Simulation summary

* hydrogen interstitial (H_i) in the vicinity of the monolayer MoS2/a-SiO2 interface, depth 0.4 Å in 1L-MoS2 (from interface 1), 1 O neighbours at q = +1, 1 S neighbours at q = -1: r²SCAN+rVV10 (remark: one site in one model; includes a wider rearrangement of the stack; its depth differs with its charge; the same calculation in HSE06 missed its lab check) transition level above valence band of monolayer MoS2 (+1/0) 1.49 eV
* a bilayer of BiTeI (I-Bi-Te from the bottom) on BiTeI (Te-Bi-I from the bottom) in AbC AbC stacking, sites lettered from the bottom, anions in capitals: r²SCAN+rVV10 (remark: not checked against measurements) valence band maximum relative to the vacuum above (at 0.24 of the way from Γ to K) -5.782 eV, share of the valence band maximum on layer 1 from the bottom 50 %, share of the valence band maximum on layer 2 from the bottom 50 %, conduction band minimum relative to the vacuum above (at Γ) -4.046 eV, share of the conduction band minimum on layer 1 from the bottom 50 %, share of the conduction band minimum on layer 2 from the bottom 50 %
* monoclinic ZrO2 (P21/c), As on O's site, on the O site with 3 Zr neighbours at a mean 2.09 Å, net spin 1 μB at charge 0 and 0 μB at charge -1: HSE06 (remark: it has rearranged away from the named sites; one charge is never the lowest (negative U); the host also self-traps holes; such energies were too low in their lab check) vertical emission energy if radiative (hole capture at charge -1) 2.50 eV, vertical photoionization energy (hole release from charge 0) 4.30 eV
* the gas-phase dissociation InF3(SMe2) → InF3 + Me2S: CCSD(T)//ωB97X-D3(BJ) (remark: not checked against measurements) bond dissociation energy at 0 K 1.29 eV